Computed values

1. molybdenum disilicide in I4/mmm, iridium diffusing by the vacancy mechanism, on Mo's site, paired with a vacancy of Mo, rich limits set by the pure elements or spontaneous vacancies, ignoring other compounds: PBEsol on r²SCAN geometries (remark: the same calculation in r2SCAN missed its lab check; may not be converged with the cell's size; an upper bound; diffusion in real samples may be far faster) activation energy for diffusion including vacancy formation in the molybdenum-rich limit 9.68 eV, activation energy for diffusion including vacancy formation in the silicon-rich limit 7.87 eV
2. Mo2C in Pbcn, Sn migration by the vacancy mechanism, on Mo's site, paired with a vacancy of Mo, axes a < c < b, rich limits set by the pure elements or spontaneous vacancies, ignoring other compounds: DFT-r2SCAN (remark: this method missed its lab check; diffusion in real samples may be far faster) activation energy for diffusion including vacancy formation in the molybdenum-rich limit 4.93 eV, activation energy for diffusion including vacancy formation in the carbon-rich limit 4.68 eV
3. RuTi intermetallic in Pm3̄m, nickel diffusing by the vacancy mechanism, on Ru's site, paired with a vacancy of Ru, rich limits set by the pure elements or spontaneous vacancies, ignoring other compounds: optB86b-vdW on r²SCAN geometries (remark: the same calculation in r2SCAN missed its lab check; an upper bound; diffusion in real samples may be far faster) activation energy for diffusion including vacancy formation in the ruthenium-rich limit 6.44 eV, activation energy for diffusion including vacancy formation in the titanium-rich limit 4.91 eV
4. Ru₂Al₃ intermetallic in I4/mmm, molybdenum diffusing by the vacancy mechanism, on Ru's site, paired with a vacancy of Ru, rich limits set by the pure elements or spontaneous vacancies, ignoring other compounds: DFT-r2SCAN (remark: this method missed its lab check; an upper bound; diffusion in real samples may be far faster) activation energy for diffusion including vacancy formation in the ruthenium-rich limit 5.56 eV, activation energy for diffusion including vacancy formation in the aluminum-rich limit 3.64 eV
5. vanadium mononitride in P6̄m2, tantalum diffusing by the vacancy mechanism, on V's site, paired with a vacancy of V, rich limits set by the pure elements or spontaneous vacancies, ignoring other compounds: optB86b-vdW on r²SCAN geometries (remark: the same calculation in r2SCAN missed its lab check; diffusion in real samples may be far faster) activation energy for diffusion including vacancy formation in the vanadium-rich limit 7.25 eV, activation energy for diffusion including vacancy formation in the nitrogen-rich limit 4.51 eV
6. Os in P63/mmc, Ir migration by the vacancy mechanism, on Os's site, paired with a vacancy of Os: DFT-r2SCAN (remark: this method missed its lab check on differences between solutes) activation energy of diffusion with equilibrium vacancies 6.33 eV, activation energy for diffusion with a frozen-in vacancy concentration 3.06 eV
7. OsAl intermetallic in Pm3̄m, palladium diffusing by the vacancy mechanism, on Al's site, paired with a vacancy of Al, rich limits set by the pure elements or spontaneous vacancies, ignoring other compounds: DFT-r2SCAN (remark: this method missed its lab check; a lower, disordered structure isn't counted; an upper bound; diffusion in real samples may be far faster) activation energy for diffusion including vacancy formation in the osmium-rich limit 5.91 eV, activation energy for diffusion including vacancy formation in the aluminum-rich limit 6.79 eV
8. nickel disilicide in Fm3̄m, cobalt diffusing by the vacancy mechanism, starting from Co on Si's site and a vacancy of Si, whose lowest pair has Co moved to Ni's site, rich limits set by the pure elements or spontaneous vacancies, ignoring other compounds: optB86b-vdW on r²SCAN geometries (remark: the same calculation in r2SCAN missed its lab check; an upper bound; diffusion in real samples may be far faster) activation energy for diffusion including vacancy formation in the nickel-rich limit 1.61 eV, activation energy for diffusion including vacancy formation in the silicon-rich limit 2.10 eV
9. tungsten carbide in P6̄m2, gold diffusing by the vacancy mechanism, on C's site, paired with a vacancy of C, rich limits set by the pure elements or spontaneous vacancies, ignoring other compounds: RPBE on r²SCAN geometries (remark: the same calculation in r2SCAN missed its lab check; an upper bound; diffusion in real samples may be far faster) activation energy for diffusion including vacancy formation in the tungsten-rich limit 4.96 eV, activation energy for diffusion including vacancy formation in the carbon-rich limit 5.36 eV
10. hafnium mononitride in Fm3̄m, germanium diffusing by the vacancy mechanism, on Hf's site, paired with a vacancy of Hf, rich limits set by the pure elements or spontaneous vacancies, ignoring other compounds: RPBE on r²SCAN geometries (remark: the same calculation in r2SCAN missed its lab check; diffusion in real samples may be far faster) activation energy for diffusion including vacancy formation in the hafnium-rich limit 3.75 eV, activation energy for diffusion including vacancy formation in the nitrogen-rich limit 2.98 eV
11. ScAl intermetallic in Pm3̄m, manganese diffusing by the vacancy mechanism, on Al's site, paired with a vacancy of Al, rich limits set by the pure elements or spontaneous vacancies, ignoring other compounds: DFT-r2SCAN (remark: this method missed its lab check; the whole cell distorts, so it may depend on the cell's size; an upper bound; diffusion in real samples may be far faster) activation energy for diffusion including vacancy formation in the scandium-rich limit 3.23 eV, activation energy for diffusion including vacancy formation in the aluminum-rich limit 4.22 eV
12. divanadium nitride in P3̄1m, sodium diffusing by the vacancy mechanism, on V's site, paired with a vacancy of V, rich limits set by the pure elements or spontaneous vacancies, ignoring other compounds: optB86b-vdW on r²SCAN geometries (remark: the same calculation in r2SCAN missed its lab check; diffusion in real samples may be far faster) activation energy for diffusion including vacancy formation in the vanadium-rich limit 5.18 eV, activation energy for diffusion including vacancy formation in the nitrogen-rich limit 3.53 eV